Calculated properties

We ran LAK on orthorhombic perovskite SrNbO3 (r2SCAN structure, axes a < c < b) and found that its ballistic conductance per area (across the (111) plane) is 0.500 ×10¹⁵ S/m².